DFT results

Formula	Symmetry	System	Functional	Remark	Result	expt.
BaCu4Se3	Cmcm	Bi substituting for Se (6-fold site), 1 in 12	r²SCAN	-	cell parameter a 4.090 angstrom; unit cell dimension b 15.51 angstrom; lattice constant c 10.28 angstrom; doped-site bond distance d_avg, averaged over the 6 nearest neighbours 2.754 angstrom; volumetric strain based on volume per atom 1.879 %	-
Nb2Co5Ir	I4/mmm, no. 139	-	RPA@r2SCAN	-	formation energy per atom -0.17 eV per atom	-
SrMg2Ag4(100) surface	I4/mmm, no. 139	7.2 Å film	PBEsol	doubtful	electronic density of states near the Fermi level (within about 0.2 eV) 0.479 states/eV per atom	-
LaAg3Al	I4mm	-	PET-OMAD-S (machine-learned potential)	doubtful: it relaxed to a cell whose proportions differ from the given one's by over 8%	lowest zone-centre optic mode frequency (negative when imaginary) 81.24 cm⁻¹	-
CoAuIn3(11-20) surface	P3m1, no. 156	6.7 Å film	HSE06	-	electronic density of states near the Fermi level (within about 0.2 eV) 0.419 states/eV per atom	-
RbBeCl3	C2/m, no. 12	Rb-site Ba, 1 in 6	r²SCAN	-	M_tot per cell 1 μB; largest local magnetic moment (spin contribution) 0.287 μB	-
La2TaIr3Si4	P-4m2, no. 115	Ta-site W, 1 in 4	PBEsol	-	electronic density of states near the Fermi level (within about 0.4 eV) 0.614 states/eV per atom	-
In8Te2Se3S3	Cm, no. 8	nanosheet, 2 layers	HSE06+D3(BJ)	doubtful	electron affinity χ 4.09 eV	-
YPb2SbO6	C2/m, no. 12	-	HSE06	-	calculated largest spacing between adjacent energy levels near the Fermi level 3.359 eV; calculated highest occupied to lowest unoccupied eigenvalue gap 3.359 eV	-
antifluorite Mg2Ge	Fm-3m	Au substituting for Mg, 1 in 16	r²SCAN	-	cell parameter a 6.348 angstrom; doped-site bond distance d_avg, averaged over the 4 nearest neighbours 2.778 angstrom; volumetric strain based on volume per atom -0.839 %	-
MnAl	Pm-3m, no. 221	-	HSE12s	-	M_tot per cell 56.32 μB; largest local magnetic moment (spin contribution) 3.745 μB	MnAl (τ, P4/mmm): ordered moment = 1.94 μB (for Mn)
BiSbAs2	Pm	neutral Bi-on-Sb antisite, 32-atom cell	optB86b-vdW	-	electronic density of states near the Fermi level (within about 0.4 eV) 0.163 states/eV per atom	-
CoNi3Si4	R3, no. 146	-	GAM	-	electronic density of states near the Fermi level (within about 0.4 eV) 0.312 states/eV per atom	-
YB6	Pm-3m	Ti substituting for Y, 1 in 8	TM	-	electronic density of states near the Fermi level (within about 0.4 eV) 0.141 states/eV per atom	-
ilmenite-type ZnTiO3	R-3	Ag substituting for Ti, 1 in 8	TPSSh	-	calculated largest spacing between adjacent energy levels near the Fermi level 2.087 eV; calculated highest occupied to lowest unoccupied eigenvalue gap 0.000 eV; M_tot per cell 1 μB; largest local magnetic moment (spin contribution) 0.357 μB	undoped ZnTiO3 (R-3): band gap = 3.1 eV
Hg3Zn2Se5	Cm, no. 8	-	HSE06	-	calculated largest spacing between adjacent energy levels near the Fermi level 0.622 eV; calculated highest occupied to lowest unoccupied eigenvalue gap 0.622 eV	-